Compound; Symmetry; Method; Remark; Magnetic moment [Bohr magnetons per atom]
Cu2(BO3)(NO3); C2; r²SCAN+U; -; 0.00
AuAlSi2; Cmc2_1; DFT (r2SCAN); -; 0.00
Y2Cr2S5; P21/c; r²SCAN+rVV10; the magnetic order is undecided; 0.44
As4Te4; P2_1/c; r²SCAN+rVV10; -; 0.00
Fe3Sb2O4Br4; Cmce; r²SCAN+U+rVV10; the magnetic order is undecided; 0.00
Ni2Pd6Te; C2/m; DFT (PBEsol); the magnetic order is undecided; 0.26
YTiN; Cmm2; DFT (r2SCAN); -; 0.04
Nb4Mn6CoSi; P-3m1; DFT (PBEsol); -; 0.00